With RPBE, we obtain for regular Ga-O bond near the a-Al<sub>2</sub>O<sub>3</sub>/a-In<sub>3</sub>GaZn<sub>2</sub>O<sub>8</sub> interface (0.4 Å into the amorphous Al2O3 from interface 1, total charge 0, reaction: Ga-O + HF → Ga-F + H-O) (remark: one path at one site in one model; the end is hardly a minimum; not checked against measurements) a reaction energy (final less initial state) of 0.37 eV.